Simulation summary

## hexagonal calcium iridate [P6322, #182], Pt atom occupying an Ir lattice site, 1 of 6 replaced
r2SCAN meta-GGA results
substitution energy E_sub: 0.6 eV

## orthorhombic Mg2AgGa8 [Cmmm, #65], Ge atom occupying a Ga lattice site (site 3 of 3), 1 of 24 replaced
DFT (PBEsol) results
substitution energy E_sub: 0.2 eV

## rocksalt scandium monosulphide [Fm-3m, #225], Y atom occupying a Sc lattice site, 1 of 27 replaced
r2SCAN meta-GGA results
substitution energy E_sub: -0.1 eV

## hexagonal HfZrCS [P-6m2, #187], F atom occupying a S lattice site (next to 6 Hf), 1 of 8 replaced
HSE06 hybrid DFT results
substitution energy E_sub: 0.4 eV

## B11 TiAu [P4/nmm, #129], Sc atom occupying an Au lattice site, 1 of 16 replaced
TM results
remark: doubtful: it includes the strain energy of another functional's geometry
substitution energy E_sub: 1.1 eV

## A15 V3Ge [Pm-3n, #223], Sb atom occupying a Ge lattice site, 1 of 8 replaced
r²SCAN+SOC results
substitution energy E_sub: 0.5 eV

## double perovskite NaLa2RuO6, Mg atom occupying a Na lattice site, 1 of 4 replaced
SCAN+rVV10 results
remark: not the ground state; doubtful: it includes the strain energy of another functional's geometry
substitution energy E_sub: -2.1 eV

## A15 Mo3Sn [Pm-3n], Ga substituting for Mo, 1 in 24
r2SCAN meta-GGA results
substitution energy E_sub: 1.1 eV

## CaMgScIn [F-43m], Cd substituting for Mg, 1 in 8
r²SCAN+SOC results
remark: doubtful: it includes the strain energy of another functional's geometry
substitution energy E_sub: -0.6 eV

## TlSe-type InGaSe2, Hg atom occupying a Ga lattice site, 1 of 8 replaced
DFT (PBEsol) results
substitution energy E_sub: 1.4 eV

## trigonal Ta2CSeTe [P3m1, #156], P atom occupying a C lattice site, 1 of 7 replaced
r²SCAN+D3(BJ) results
substitution energy E_sub: 0.4 eV

## La2ScRh4Si3 [C222], Ag substituting for Rh (site 2 of 3), 1 in 12
PET-OMAD-S (machine-learned potential) results
substitution energy E_sub: 2.0 eV